DFT results

We ran r2SCAN+rVV10 on free-standing 1T-PtS₂ monolayer with an H interstitial inside the layer (remark: the same atoms are lower as another defect; not checked against measurements) and found that its formation energy when neutral (from H2 gas) is 2.89 eV. When an adatom of Pt on free-standing monolayer 1T-ZrS2 is calculated with rev-vdW-DF2 (remark: not checked against measurements), the formation energy when neutral (from fcc Pt) is 0.95 eV.